{"formula": "RbSrCl3", "sg": "Pnma", "case": "(001) surface, 7.6 Å film", "xc": "r2SCAN", "average nearest-neighbor distance [Å]": 2.907, "z_max − z_min of the slab's atomic positions [Å]": 6.329, "shortest nearest-neighbor distance [Å]": 2.768}
{"formula": "hexagonal elemental manganese", "sg": "P63/mmc", "case": "(0001) slab, 15.9 Å slab", "xc": "r2SCAN", "average nearest-neighbor distance [Å]": 2.384, "z_max − z_min of the slab's atomic positions [Å]": 13.76, "shortest nearest-neighbor distance [Å]": 2.344}
{"formula": "Sc6Sb3AsSe2", "sg": "C2/m", "case": "(010) surface, 17.7 Å film", "xc": "r2SCAN", "average nearest-neighbor distance [Å]": 2.753, "z_max − z_min of the slab's atomic positions [Å]": 16.61, "shortest nearest-neighbor distance [Å]": 2.612}
{"formula": "orthorhombic GaAlS3", "sg": "Cmc21", "case": "sheet, 1 ML", "xc": "HSE06+D3", "average nearest-neighbor distance [Å]": 2.275, "thickness excluding van der Waals radii [Å]": 6.742, "unit-cell edge length a [Å]": 3.587, "unit-cell parameter b [Å]": 5.861}
{"formula": "orthorhombic Mg2ZnS2Se", "sg": "Cmc21", "case": "(110) slab, 18.0 Å slab", "xc": "HSE06", "average nearest-neighbor distance [Å]": 2.384, "z_max − z_min of the slab's atomic positions [Å]": 16.51, "shortest nearest-neighbor distance [Å]": 2.255}
{"formula": "Zr2TiTe6", "sg": "C2/m", "case": "sheet, 2 layers", "xc": "r²SCAN+D3(BJ)", "average nearest-neighbor distance [Å]": 2.834, "thickness excluding van der Waals radii [Å]": 10.36, "mean interlayer spacing ⟨d⟩ [Å]": 6.729}
{"formula": "tetragonal ZnIn2SnSb4", "sg": "I-42m", "case": "(100) slab, 9.6 Å slab", "xc": "r2SCAN", "average nearest-neighbor distance [Å]": 2.760, "z_max − z_min of the slab's atomic positions [Å]": 9.852, "shortest nearest-neighbor distance [Å]": 2.712}
{"formula": "hexagonal UPt3", "sg": "P63/mmc", "case": "(10-10) slab, 9.8 Å slab", "xc": "PBEsol", "average nearest-neighbor distance [Å]": 2.770, "z_max − z_min of the slab's atomic positions [Å]": 7.994, "shortest nearest-neighbor distance [Å]": 2.725}
{"formula": "tetragonal Hf2Ge", "sg": "I4/mcm", "case": "(101) slab, 6.1 Å slab", "xc": "r2SCAN", "average nearest-neighbor distance [Å]": 2.738, "z_max − z_min of the slab's atomic positions [Å]": 4.545, "shortest nearest-neighbor distance [Å]": 2.691}
{"formula": "Au4Cu2Zn3", "sg": "C2/m", "case": "(001) surface, 5.9 Å film", "xc": "r2SCAN", "average nearest-neighbor distance [Å]": 2.640, "z_max − z_min of the slab's atomic positions [Å]": 3.727, "shortest nearest-neighbor distance [Å]": 2.635}
{"formula": "Pt3Au2", "case": "(0001) film, ~12 Å thick ({111} of the parent cubic lattice), outermost Pt replaced by Pd", "xc": "PBEsol", "average nearest-neighbor distance [Å]": 2.796, "separation between a replacement atom and the closest atom in the rest of the thin film [Å]": 2.804}
{"formula": "CaInN", "case": "(100) film, slab thickness of about 11 Å, indexed in the ordered cell, In atoms nearest the surface replaced with Ag", "xc": "PBEsol", "average nearest-neighbor distance [Å]": 2.128, "thickness excluding van der Waals radii [Å]": 8.699, "separation between a replacement atom and the closest atom in the rest of the thin film [Å]": 2.026}